Computed values

1. CdMg2Sn [F-43m]: PET-OMat-S (machine-learned potential) atomic volume 23.8 Å^3/atom
2. hexagonal potassium europium gold arsenide K3Eu2AuAs2 [P6_3/mmc, hexagonal]: PBE+U atomic volume 34.1 Å^3/atom
3. orthorhombic copper iron hydride CuFeH4 [Cmmm, orthorhombic]: PBEsol atomic volume 6.8 Å^3/atom
4. orthorhombic vanadium manganese oxide VMn3O8 [Pmmm, orthorhombic], ε_biax = +0.5% in the (010) plane: PBE atomic volume 9.6 Å^3/atom
5. tetragonal HfTa intermetallic [P4/mmm, tetragonal]: LDA atomic volume 19.0 Å^3/atom
6. In3PAs2 [Pmm2], -1% biaxial strain in the (001) plane: r2SCAN atomic volume 27.3 Å^3/atom
7. tetragonal ordered Ga0.6Al0.4Sb [I-4m2, tetragonal]: AM05 atomic volume 29.3 Å^3/atom
8. monoclinic niobium tungsten sulfide NbWS4 [P2_1/c, monoclinic], at 5 gigapascals: PET-OMat-S (machine-learned potential) atomic volume 17.6 Å^3/atom
9. monoclinic Si8C3Ge5 [Pm, monoclinic], at 4 gigapascals: GFN1-xTB (tight binding) atomic volume 17.8 Å^3/atom
10. Fe2Pt3Ni3 [P4mm], +2% biaxial strain in the (001) plane: PBEsol atomic volume 12.7 Å^3/atom
11. trigonal chromium telluride Cr5Te8 [P-3m1, trigonal]: PBE atomic volume 25.3 Å^3/atom
12. AgTi2MnF10 [Fddd]: PBE+U atomic volume 15.3 Å^3/atom
13. trigonal copper zinc oxide CuZnO2 [P3m1, trigonal]: PBE atomic volume 12.1 Å^3/atom
14. Al8P5As3 [Pm]: SevenNet-0+D3(BJ) (machine-learned potential) atomic volume 21.2 Å^3/atom
15. hexagonal CaMn2Al9 intermetallic [P6/mmm, hexagonal]: PBE atomic volume 17.0 Å^3/atom
16. Tc2Al [I4/mmm], -0.75% uniaxial strain along [001]: r2SCAN atomic volume 13.9 Å^3/atom